Q: What does DFT-LDA give for Sr2GeO4 [I4/mmm]?
A: The strong-absorption edge at α = 10 × 10⁴ cm⁻¹ is 4.019 eV, the R(589 nm) is 13.01 %, the optical constant n at 589 nm is 2.128, the absorption index k at 589 nm is 0.000, the optical constant n at 193 nm is 2.310 and the absorption index k at 193 nm is 0.908.

Task: estimate the DFT (PBEsol) result for YGeTaO6 [#149] ((0001) biaxial strain, ε = -1%).
Answer: strong-absorption edge at α = 10 × 10⁴ cm⁻¹ 4.237 eV, R(589 nm) 14.78 %, optical constant n at 589 nm 2.249, absorption index k at 589 nm 0.000, optical constant n at 193 nm 2.168 and absorption index k at 193 nm 0.695

Q: What does evGW0@PBEsol give for Al3B3N3SbP2 [#157] (under biaxial strain of +1.5% in the (0001) plane, other dimensions fixed)?
A: The strong-absorption edge at α = 10 × 10⁴ cm⁻¹ is 3.302 eV, the R(589 nm) is 24.07 %, the optical constant n at 589 nm is 2.925, the absorption index k at 589 nm is 0.048, the optical constant n at 193 nm is 2.476 and the absorption index k at 193 nm is 1.681.

Task: estimate the rev-vdW-DF2 result for SrPbZn2O2S2 [P3m1] (+1.2% uniaxial strain along [11-20]).
Answer: strong-absorption edge at α = 10 × 10⁴ cm⁻¹ 2.980 eV, R(589 nm) 23.46 %, optical constant n at 589 nm 2.879, absorption index k at 589 nm 0.003, optical constant n at 193 nm 2.115 and absorption index k at 193 nm 1.782

Q: What does rev-vdW-DF2 give for GeCl3 [#148] (external pressure of 2 GPa)?
A: The strong-absorption edge at α = 10 × 10⁴ cm⁻¹ is 3.354 eV, the R(589 nm) is 12.87 %, the optical constant n at 589 nm is 2.119, the absorption index k at 589 nm is 0.000, the optical constant n at 193 nm is 2.409 and the absorption index k at 193 nm is 0.832.

Q: What does DFT (PBEsol) give for Mg5HgS4Se2 [#156]?
A: The strong-absorption edge at α = 10 × 10⁴ cm⁻¹ is 3.225 eV, the R(589 nm) is 17.86 %, the optical constant n at 589 nm is 2.452, the absorption index k at 589 nm is 0.151, the optical constant n at 193 nm is 2.217 and the absorption index k at 193 nm is 1.700.

Q: What does DFT (PBEsol) give for LaY5Sc2O12 [#1] (external pressure of 3 GPa)?
A: The strong-absorption edge at α = 10 × 10⁴ cm⁻¹ is 4.882 eV, the R(589 nm) is 13.50 %, the optical constant n at 589 nm is 2.161, the absorption index k at 589 nm is 0.000, the optical constant n at 193 nm is 2.533 and the absorption index k at 193 nm is 1.153.

Task: estimate the HSE06 hybrid DFT result for Ag2Bi2ZrO4Se2 [#139] (under biaxial strain of +1.5% in the (001) plane, other dimensions fixed).
Answer: strong-absorption edge at α = 10 × 10⁴ cm⁻¹ 2.244 eV, R(589 nm) 33.19 %, optical constant n at 589 nm 3.693, optical constant n at 193 nm 1.868 and absorption index k at 193 nm 1.834

Task: estimate the HSE06 hybrid DFT result for pyrochlore Lu2Pt2O7 ((111) biaxial strain, ε = -2.4%).
Answer: strong-absorption edge at α = 10 × 10⁴ cm⁻¹ 4.487 eV, R(589 nm) 17.75 %, optical constant n at 589 nm 2.456, absorption index k at 589 nm 0.000, optical constant n at 193 nm 2.047 and absorption index k at 193 nm 1.493

Q: What does ωB97X give for YScCO [#186] (constrained to the YAlCO lattice)?
A: The strong-absorption edge at α = 10 × 10⁴ cm⁻¹ is 7.215 eV, the R(589 nm) is 13.65 %, the optical constant n at 589 nm is 2.172, the absorption index k at 589 nm is 0.000, the optical constant n at 193 nm is 2.656 and the absorption index k at 193 nm is 0.000.

Task: estimate the r2SCAN+D3(BJ) result for SeO2 [P42/mbc].
Answer: strong-absorption edge at α = 10 × 10⁴ cm⁻¹ 4.398 eV, R(589 nm) 13.25 %, optical constant n at 589 nm 2.145, absorption index k at 589 nm 0.000, optical constant n at 193 nm 1.907 and absorption index k at 193 nm 1.246
Measurements on SeO2 (P42/mbc) find a refractive index of 1.76 (at 589 nm).

Q: What does r2SCAN meta-GGA give for Zn5CuSiO8 [Immm]?
A: The strong-absorption edge at α = 10 × 10⁴ cm⁻¹ is 3.659 eV, the R(589 nm) is 14.33 %, the optical constant n at 589 nm is 2.191, the absorption index k at 589 nm is 0.217, the optical constant n at 193 nm is 2.124 and the absorption index k at 193 nm is 0.752.

Task: estimate the HSE06+D3 result for RuO4 [#15] (external pressure of 1.5 GPa).
Answer: strong-absorption edge at α = 10 × 10⁴ cm⁻¹ 3.935 eV, R(589 nm) 15.79 %, optical constant n at 589 nm 2.319, absorption index k at 589 nm 0.000, optical constant n at 193 nm 2.003 and absorption index k at 193 nm 0.217

Task: estimate the r2SCAN0 result for double perovskite Sr2AlTaO6 [Fm-3m] (+1.5% biaxial strain in the (110) plane, other dimensions held).
Answer: strong-absorption edge at α = 10 × 10⁴ cm⁻¹ 6.815 eV, R(589 nm) 9.951 %, optical constant n at 589 nm 1.922, absorption index k at 589 nm 0.000, optical constant n at 193 nm 2.447 and absorption index k at 193 nm 0.025

Q: What does AK13 give for Rb2Ag2SnSe4 [#21]?
A: The strong-absorption edge at α = 10 × 10⁴ cm⁻¹ is 3.529 eV, the R(589 nm) is 15.04 %, the optical constant n at 589 nm is 2.265, the absorption index k at 589 nm is 0.053, the optical constant n at 193 nm is 1.678 and the absorption index k at 193 nm is 1.001.

Task: estimate the r2SCAN meta-GGA result for scheelite-type LuVO4 (uniaxial strain ε = +1% along [110]).
Answer: strong-absorption edge at α = 10 × 10⁴ cm⁻¹ 3.432 eV, R(589 nm) 18.39 %, optical constant n at 589 nm 2.501, absorption index k at 589 nm 0.000, optical constant n at 193 nm 2.132 and absorption index k at 193 nm 1.276